| formula | symmetry | method | result |
|---|---|---|---|
| O₁₂Rb₂SnW₃ | #5 | DFT-r2SCAN | rubidium 4p occupation number per atom 6.0; barycentre of the filled part of the Rb 4p band referenced to the valence band edge Ev -8.79 eV; tin 5s occupation number per atom 0.6; barycentre of the filled part of the Sn 5s band referenced to the valence band edge Ev -6.40 eV; tin 5p occupation number per atom 0.8; barycentre of the filled part of the Sn 5p band referenced to the valence band edge Ev -3.86 eV |
| LaRu2Ga2 | I4/mmm | DFT-r2SCAN | gallium 4s occupation number per atom 1.1; Ga 4s-band center vs. EF (occupied states) -6.80 eV; gallium 4p occupation number per atom 1.9; Ga 4p-band center vs. EF (occupied states) -3.11 eV |